{"formula": "Ca₅VN₅", "sg": "Pbcm, #57", "xc": "r2SCAN", "calculated band gap [eV]": 2.23}
{"formula": "CsSr₂PaS₅", "sg": "Immm, #71", "xc": "r²SCAN+rVV10", "formation energy [eV/atom]": -2.07}
{"formula": "CaPt₅Ge₂", "sg": "Immm, #71", "xc": "r2SCAN", "mean Bader charge (Ca) [e]": 1.47, "mean Bader charge (Pt) [e]": -0.54, "mean Bader charge (Ge) [e]": 0.60}
{"formula": "Tl₂HgMnCl₆", "sg": "C2/m, #12", "xc": "r²SCAN+U+rVV10", "mean spins with what they induce (Mn) [μB]": 5}
{"formula": "SrMgHgF₆", "sg": "P-31c, #163", "xc": "r2SCAN", "hole mass (in the ab plane) [m_e]": 17, "hole mass (along c) [m_e]": 28}
{"formula": "La(CN₂)Br", "sg": "P2₁/m, #11", "xc": "r2SCAN", "formation energy [eV/atom]": -1.32}
{"formula": "Ti₂Zn₃Ga", "sg": "Pmm2, #25", "xc": "r2SCAN", "plasma frequency [eV]": 3.07, "rms Fermi velocity [×10⁵ m/s]": 3.13, "resistivity times mean free path [×10⁻¹⁶ Ω m²]": 17.1, "lowest plasma frequency [eV]": 2.31, "highest plasma frequency [eV]": 4.10, "resistivity times mean free path along best axis [×10⁻¹⁶ Ω m²]": 10.3}
{"formula": "Ti₂Pd₆Au", "sg": "C2/m, #12", "xc": "r2SCAN", "reflectance (450 nm) [%]": 65, "reflectance (550 nm) [%]": 62, "reflectance (633 nm) [%]": 59, "reflectance (650 nm) [%]": 59}
{"formula": "Pt₆GaSn", "sg": "I-42m, #121", "xc": "r2SCAN", "interband ε2 (0.5 eV)": 13, "interband ε2 (0.75 eV)": 21, "interband ε2 (1 eV)": 26, "interband ε2 (1.25 eV)": 29, "interband ε2 (1.5 eV)": 33, "interband ε2 (2 eV)": 45}
{"formula": "Ta2Ni5", "sg": "Ibam", "xc": "r2SCAN", "formation energy [eV/atom]": -0.25}
{"formula": "MnS₃O₉", "sg": "Cc, #9", "xc": "r²SCAN+U", "elastic constant (C44) [GPa]": 13.6, "elastic constant (C55) [GPa]": 12.0, "elastic constant (C66) [GPa]": 8.8, "elastic constant (C15) [GPa]": 2.0, "elastic constant (C25) [GPa]": 4.1, "elastic constant (C35) [GPa]": 4.6}
{"formula": "PbSn2Po3", "sg": "Immm", "xc": "r²SCAN+rVV10", "volume [Å³/atom]": 34.7}
{"formula": "SrRh₄Ga₆", "sg": "P-6m2, #187", "xc": "r2SCAN", "interband ε2 (3 eV)": 9.6, "interband ε2 (5 eV)": 6.5}
{"formula": "Na₄HgI₄", "sg": "I4/m, #87", "xc": "r²SCAN+rVV10", "nearest neighbours (Na–I) [Å]": 3.09, "nearest neighbours (Na–Hg) [Å]": 3.47}
{"formula": "Y₃Mg₄", "sg": "I4/mmm, #139", "xc": "r2SCAN", "states at the Fermi level [per eV per atom]": 0.78}
{"formula": "AuF₅", "sg": "C2/c, #15", "xc": "r²SCAN+rVV10", "magnetic moment [μB/atom]": 0.08}
{"formula": "SrTiNiAs₂", "sg": "I-4m2, #119", "xc": "r2SCAN", "elastic constant (C11) [GPa]": 133, "elastic constant (C12) [GPa]": 47.8, "elastic constant (C13) [GPa]": 48.3, "elastic constant (C33) [GPa]": 93.2, "elastic constant (C44) [GPa]": 22.9, "elastic constant (C66) [GPa]": 39.7}
{"formula": "LiNpBr₆", "sg": "R-3, #148", "xc": "r²SCAN+rVV10 shifted to the HSE06 gap", "refractive index at 589 nm (across c)": 2.49, "refractive index at 589 nm (along c)": 2.59}
{"formula": "CeWO4Br", "sg": "Pc", "xc": "r²SCAN+U", "formation energy [eV/atom]": -2.73}
{"formula": "Fr2SnI6", "sg": "Fm-3m", "xc": "r²SCAN+rVV10 shifted to the HSE06 gap", "refractive index at long wavelengths": 2.19, "electronic permittivity": 4.81, "refractive index at 589 nm": 2.21, "onset of direct absorption at 1 per μm [eV]": 1.26, "calculated onset above band gap [eV]": 0.43, "onset of direct absorption at 10 per μm [eV]": 4.41}
{"formula": "NaAsF4", "sg": "P21/c", "xc": "r²SCAN+rVV10", "hole density of states mass [m_e]": 4.3, "effective density of valence states at 300 K [per cm³]": 2.3e+20, "distance to the next valence band [eV]": 0.00}
{"formula": "ZrCoRhAl", "sg": "F-43m, #216", "xc": "r2SCAN", "formation energy [eV/atom]": -0.78}
{"formula": "Sr₂ScZn₃Sn₄", "sg": "P-4m2, #115", "xc": "r2SCAN", "states at Fermi level with spin-orbit coupling [per eV per atom]": 0.36}
{"formula": "La₂Mn₂Si₂C", "sg": "C2/m, #12", "xc": "r2SCAN", "elastic constant (C44) [GPa]": 75.5, "elastic constant (C55) [GPa]": 36.1, "elastic constant (C66) [GPa]": 56.9, "elastic constant (C15) [GPa]": -5.7, "elastic constant (C25) [GPa]": -2.8, "elastic constant (C35) [GPa]": -30.8}
{"formula": "KGdFeO₃", "sg": "Cmcm, #63", "xc": "r²SCAN+U", "calculated band gap [eV]": 1.87}
{"formula": "Cr₂MnCo", "sg": "Pmmm, #47", "xc": "r2SCAN", "mean Bader charge (Cr) [e]": 0.24, "mean Bader charge (Mn) [e]": 0.18, "mean Bader charge (Co) [e]": -0.66}
{"formula": "SrLu₂S₄", "sg": "Pnma, #62", "xc": "HSE06", "calculated band gap [eV]": 2.71}
{"formula": "AgIrI4", "sg": "C2/m", "xc": "HSE06", "calculated least direct gap [eV]": 1.85, "calculated band gap with spin-orbit coupling [eV]": 1.24, "calculated least direct gap with spin-orbit coupling [eV]": 1.82}
{"formula": "Sr₂MgRh₄Ge₃", "sg": "P-4m2, #115", "xc": "r2SCAN", "states at the Fermi level per eV per atom of its element (Sr 4d)": 0.33, "states at the Fermi level per eV per atom of its element (Rh 4d)": 0.38, "states at the Fermi level per eV per atom of its element (Ge 4s)": 0.049, "states at the Fermi level per eV per atom of its element (Ge 4p)": 0.35}
{"formula": "Na₂TmSbSe₄", "sg": "P2/m, #10", "xc": "r²SCAN+rVV10", "electron density of states mass [m_e]": 0.57, "effective density of conduction states at 300 K [per cm³]": 1.1e+19, "distance to the next conduction band [eV]": 0.83, "hole mass [m_e]": 0.50, "hole density of states mass [m_e]": 0.73, "effective density of valence states at 300 K [per cm³]": 1.6e+19}
{"formula": "Sr₂Ni₄GeSb₃", "sg": "P-4m2, #115", "xc": "r2SCAN", "formation energy [eV/atom]": -0.56}
{"formula": "La₃Ir₃Si", "sg": "C2/m, #12", "xc": "r2SCAN", "volume [Å³/atom]": 23.1}